First-principles data

DFT-r2SCAN run on B segregated at the Σ5 (210)[001] symmetric tilt grain boundary in bcc W, substitutional at a W site 1.1 Å from the GB plane, one solute per 0.90 nm² (remark: this method missed its lab check; the solute relaxes over 1 Å off that site) finished: energy change on moving the solute from an interstitial site in bulk W to the segregation site = -4.20 eV